DFT results

Nb6VAu in #65 by r²SCAN -> ħω_p 4.09 eV, √⟨v_F²⟩ 3.56 ×10⁵ m/s, λ × ρ0 11.9 ×10⁻¹⁶ Ω m², minimum plasma frequency 3.37 eV, largest principal value of ωp 4.75 eV, resistivity × MFP along the best axis 9.53 ×10⁻¹⁶ Ω m²
SrNiAs2 in #63 by r²SCAN -> ħω_p 3.77 eV, √⟨v_F²⟩ 5.71 ×10⁵ m/s, λ × ρ0 21.3 ×10⁻¹⁶ Ω m², minimum plasma frequency 2.28 eV, largest principal value of ωp 4.69 eV, resistivity × MFP along the best axis 15.2 ×10⁻¹⁶ Ω m²
Ca4Mg2Ag5 in #72 by r²SCAN -> ħω_p 3.36 eV, √⟨v_F²⟩ 4.45 ×10⁵ m/s, λ × ρ0 21.3 ×10⁻¹⁶ Ω m², minimum plasma frequency 3.18 eV, largest principal value of ωp 3.53 eV, resistivity × MFP along the best axis 19.8 ×10⁻¹⁶ Ω m²
Na6AgCl8 in #225 by r²SCAN -> ħω_p 0.67 eV, √⟨v_F²⟩ 0.92 ×10⁵ m/s, λ × ρ0 108 ×10⁻¹⁶ Ω m², current spin polarisation P -100 %
PdPt8Cu2 in #12 by r²SCAN -> ħω_p 3.54 eV, √⟨v_F²⟩ 2.50 ×10⁵ m/s, λ × ρ0 11.7 ×10⁻¹⁶ Ω m², minimum plasma frequency 3.38 eV, largest principal value of ωp 3.63 eV, resistivity × MFP along the best axis 10.4 ×10⁻¹⁶ Ω m²
Sc3RhGa3Sn2 in #189 by r²SCAN -> ħω_p 2.91 eV, √⟨v_F²⟩ 4.75 ×10⁵ m/s, λ × ρ0 28.2 ×10⁻¹⁶ Ω m², minimum plasma frequency 2.89 eV, largest principal value of ωp 2.96 eV, resistivity × MFP along the best axis 24.3 ×10⁻¹⁶ Ω m²
Sc2Mo4Ni3C3 in #15 by r²SCAN -> ħω_p 2.21 eV, √⟨v_F²⟩ 1.91 ×10⁵ m/s, λ × ρ0 20.6 ×10⁻¹⁶ Ω m², minimum plasma frequency 1.95 eV, largest principal value of ωp 2.38 eV, resistivity × MFP along the best axis 18.0 ×10⁻¹⁶ Ω m²
Ti4RhCu in #123 by r²SCAN -> ħω_p 3.35 eV, √⟨v_F²⟩ 3.79 ×10⁵ m/s, λ × ρ0 16.9 ×10⁻¹⁶ Ω m², minimum plasma frequency 2.18 eV, largest principal value of ωp 3.81 eV, resistivity × MFP along the best axis 12.9 ×10⁻¹⁶ Ω m²
BaNi2Bi2 in C2/m by r²SCAN -> ħω_p 3.32 eV, √⟨v_F²⟩ 3.75 ×10⁵ m/s, λ × ρ0 17.9 ×10⁻¹⁶ Ω m², minimum plasma frequency 2.70 eV, largest principal value of ωp 3.61 eV, resistivity × MFP along the best axis 15.0 ×10⁻¹⁶ Ω m²
YNiSi3 in #65 by r²SCAN -> ħω_p 4.16 eV, √⟨v_F²⟩ 6.78 ×10⁵ m/s, λ × ρ0 20.4 ×10⁻¹⁶ Ω m², minimum plasma frequency 2.61 eV, largest principal value of ωp 4.88 eV, resistivity × MFP along the best axis 15.4 ×10⁻¹⁶ Ω m²
MgNi4Bi in F-43m by r²SCAN -> ħω_p 3.06 eV, √⟨v_F²⟩ 2.40 ×10⁵ m/s, λ × ρ0 13.1 ×10⁻¹⁶ Ω m²
Sc2TiPt2In3 in Amm2 by r²SCAN -> ħω_p 3.76 eV, √⟨v_F²⟩ 4.96 ×10⁵ m/s, λ × ρ0 18.2 ×10⁻¹⁶ Ω m², minimum plasma frequency 2.32 eV, largest principal value of ωp 5.45 eV, resistivity × MFP along the best axis 9.64 ×10⁻¹⁶ Ω m²
Sr2In5Ga3 in P-4m2 by r²SCAN -> ħω_p 3.58 eV, √⟨v_F²⟩ 8.11 ×10⁵ m/s, λ × ρ0 33.7 ×10⁻¹⁶ Ω m², minimum plasma frequency 2.03 eV, largest principal value of ωp 4.14 eV, resistivity × MFP along the best axis 25.6 ×10⁻¹⁶ Ω m²
Ta2PdSe4S2 in #12 by r²SCAN+rVV10 -> ħω_p 1.79 eV, √⟨v_F²⟩ 4.02 ×10⁵ m/s, λ × ρ0 72.0 ×10⁻¹⁶ Ω m², minimum plasma frequency 0.29 eV, largest principal value of ωp 2.99 eV, resistivity × MFP along the best axis 27.2 ×10⁻¹⁶ Ω m²
Sc5RuCu4 in P4/mmm by r²SCAN -> ħω_p 4.96 eV, √⟨v_F²⟩ 4.96 ×10⁵ m/s, λ × ρ0 10.4 ×10⁻¹⁶ Ω m², minimum plasma frequency 4.95 eV, largest principal value of ωp 4.96 eV, resistivity × MFP along the best axis 10.1 ×10⁻¹⁶ Ω m²
Ni2Be4Si in P63mc by r²SCAN -> ħω_p 2.46 eV, √⟨v_F²⟩ 4.70 ×10⁵ m/s, λ × ρ0 43.1 ×10⁻¹⁶ Ω m², minimum plasma frequency 2.43 eV, largest principal value of ωp 2.48 eV, resistivity × MFP along the best axis 41.2 ×10⁻¹⁶ Ω m²